DFT results

DFT-HSE06 gives a Ru substitutional on Al in NiAs-type AlP [P6₃/mmc] (1 in 18) a substitution energy of -0.1 eV. DFT-PBEsol predicts that the BiCoLa₃(100) surface [I4/mcm] (7.4 Å film) has a surface energy of 0.8 J/m2.